Computed values

SevenNet-0 (machine-learned potential) run on ScAl3Ir2CoNi (Cm) (remark: doubtful) finished: ΔH_mix relative to Sc₄Ir₂CoNi (R-3m) and Al₄Ir₂CoNi (R-3m) = -30.85 meV atom⁻¹